First-principles data

(111) face of silicon with one OH grafted onto each outermost silicon atom, band of the O-H stretch of OH bonded to Si (3 modes per cell) at the reacting site after the step O-H* + SiMe3(NMe2) → O-SiMe3* + HNMe2, 1.2 nm² cell by rev-vdW-DF2 (remark: not checked against measurements; an idealized termination; the product may have lower forms) => infrared intensity per cell for polarization perpendicular to the surface 32 km/mol
Q³ α-cristobalite SiO2(101) surface (4.9 SiOH nm⁻²), band of the bend of OH bonded to Hf and Si (one mode per cell) at the reacting site before the step O-HfBr3* + NH3 → O-HfBr2(NH2)* + HBr (earlier: HfBr4 binds at O-H and loses Br as HBr), 1.6 nm² cell by HSE06-D3(BJ) (remark: not checked against measurements) => infrared intensity per cell for polarization perpendicular to the surface 120 km/mol
bare (0001) surface of β-Si3N4, band of the antisymmetric N-C stretch of CH3 bonded to N (mixed with the rock of CH3 bonded to N; one mode per cell) at the reacting site after the step SiMe3(NMe2) → SiMe3* + NMe2*, 1.5 nm² cell by GGA-PBEsol (remark: not checked against measurements; the product may have lower forms; rough, from few k-points) => in-plane infrared intensity I_x + I_y per cell 110 km/mol
monoclinic HfO2(001) surface after amination, with 3.8 bridging NH2 per nm² and 3.8 bridging OH per nm², band of the Mo-N stretch of NH bonded to two Hf and Mo (mixed with the skeletal bend at Hf bonded to N and five O; one mode per cell) at the reacting site after the step N-H* + MoO2Cl2 → N-MoO2Cl* + HCl, 1.1 nm² cell by rev-vdW-DF2 (remark: not checked against measurements; the product may have lower forms) => infrared intensity per cell for polarization perpendicular to the surface 34 km/mol